{"formula": "monoclinic Ca2Mg(BO3)2", "sg": "C2/m, #12", "xc": "HSE06", "highest principal lattice thermal conductivity at room temperature from the Peierls–Boltzmann equation with the HSE06 hybrid functional [W/mK]": 3.27}
{"formula": "cubic Ti3Al2O(2 1 1) surface", "sg": "P4132, #213", "xc": "r2SCAN", "surface energy γ [J m⁻²]": 2.0}
{"formula": "orthorhombic Mg2HgTe3", "sg": "Imm2, #44", "case": "temperature: 600, bands: hse06, carriers: electrons, doping: 19", "xc": "perturbation theory (r2SCAN)", "high-frequency dielectric constant used as input to AMSET": 6.6}
{"formula": "hexagonal ErMn6Ge6", "sg": "P6/mmm, #191", "xc": "Meep, on r2SCAN", "contrast of the reticle's dense line/space pattern [%]": 92.8, "mask-induced best-focus difference between two pitches [nm]": 7.9}
{"formula": "trigonal BaGeTeO6", "sg": "P312, #149", "xc": "r2SCAN", "lattice thermal conductivity along the a axis at room temperature from the Boltzmann transport equation with r2SCAN [W/mK]": 10.01, "b-axis lattice thermal conductivity at room temperature from the Boltzmann transport equation with r2SCAN [W/mK]": 10.01, "lattice thermal conductivity along the c axis at room temperature (BTE, r2SCAN) [W/mK]": 4.52, "MFP below which phonons contribute 50% of κ_lat at room temperature (r²SCAN, BTE) [nm]": 27.3, "Tr(κL)/3 of the isotopically pure material at room temperature (BTE, r2SCAN functional) [W/mK]": 8.32, "r2SCAN BTE 4ph share of heat-carrying phonon scattering at room temperature [%]": 6.5}
{"formula": "Hf4ZrC4", "sg": "P-1", "case": "(103) surface", "xc": "r2SCAN", "E_vac − EF [eV]": 3.5}
{"formula": "cubic La4Te3(2 1 1) surface", "sg": "I-43d, #220", "xc": "r2SCAN", "surface energy γ [J m⁻²]": 0.8}
{"formula": "Cr4O(PO4)2", "sg": "P21/c", "xc": "r2SCAN+U", "maximum local moment m_max [μB]": 3.12, "magnetisation μ0M [T]": 0.00, "energy advantage of parallel spin alignment over the best alternative arrangement [meV per magnetic atom]": -34}
{"formula": "tetragonal CaNi2Ge2", "sg": "I4/mmm, #139", "case": "wavelength: 633, thickness: 10", "xc": "PBEsol", "average 400–700 nm optical absorption per particle volume for a small spherical nanoparticle in water [μm² per μm³]": 21.0, "average 700–1350 nm optical absorption per particle volume for a small spherical nanoparticle in water [μm² per μm³]": 8.9, "⟨ε2^inter⟩ (λ = 800–2500 nm)": 22.2}
{"formula": "ScFeCo2", "sg": "Fm-3m", "xc": "r2SCAN", "total magnetic moment per atom [Bohr magnetons per atom]": 1.3}
{"formula": "orthorhombic Sc2GaAs", "sg": "Cmcm, #63", "xc": "PBEsol", "room-temperature resistivity [micro-ohm cm]": 38}
{"formula": "tetragonal CaCoC", "sg": "P42/mmc, #131", "xc": "r2SCAN", "ΔHf [eV/atom]": 0.1}
{"formula": "orthorhombic Sr3Zn2(0 0 1) surface", "sg": "Cmmm, #65", "xc": "r2SCAN", "surface energy γ [J m⁻²]": 0.6}
{"formula": "cubic MgIn5S8", "sg": "F-43m, #216", "xc": "phonons alone in r2SCAN, at 300 K", "electron MFP at room temperature (r²SCAN, incl. SOC correction if any) [nm]": 4.2, "intrinsic (phonon-limited) resistivity ρe-ph at room temperature (r²SCAN plus SOC correction, if any) [micro-ohm cm]": 97.12}
{"formula": "AlICl2", "sg": "C2/m", "case": "carriers: electrons", "xc": "HSE06", "HSE06 electron effective mass along the lightest direction [m_0]": 0.44, "me* (HSE06, heaviest direction) [m_0]": 0.60, "electron density-of-states effective mass (HSE06) [m_0]": 0.52, "assured DOS mass md* for electrons from HSE06 [m_0]": 0.52, "HSE06 Fermi surface complexity factor for electrons": 1, "assured electron complexity factor (HSE06)": 1}
{"formula": "monoclinic HgCd2O3", "sg": "C2/m, #12", "xc": "r2SCAN", "ΔHf [eV/atom]": -1.0}